1. VNbO4 (P-421m), NM calculation: PBE volume 11 Å³ per atom
2. B2NP (P-3m1), at a pressure of 1 GPa: GFN1-xTB (tight binding) volume 10 Å³ per atom
3. titanium orthosilicate (I41md): SevenNet-l3i5 (machine-learned potential) shear modulus (Hill average) 120.3 GPa, Young's modulus (Hill average) 307.9 GPa, elastic constant C11 419.0 GPa, elastic constant C12 40.57 GPa, elastic constant C13 182.0 GPa, elastic constant C33 521.7 GPa
4. Ba2TaHfO6 (P4/mmm): MACE-MPA-0 (machine-learned potential) bulk modulus 156 GPa
5. ordered Sr0.5Ca0.5SnO3 (P4/mmm): MACE-MPA-0 (machine-learned potential) formation energy -2.3 eV per atom
6. Sn2Si4C5Ge (P3m1): LDA density of states within about 0.4 eV of the Fermi level 0.167 states/eV per atom
7. TiMoN2 (P-6), uniaxially strained by -1.5% along [1-100], zero transverse strain: PBEsol density of states within about 0.4 eV of the Fermi level 0.181 states/eV per atom, energy relative to the unstrained cell 3.933 meV/atom, uniaxial stress, positive in tension -7.940 GPa
8. MnFeCo2 (P2/m), +2.4% (010) biaxial strain, out-of-plane dimension fixed: PBEsol magnetic moment 2.1 μB per atom